DFT results

At the DFT-PBEsol level, BaIrRhO6 in P312 shows a bulk modulus of 94 GPa.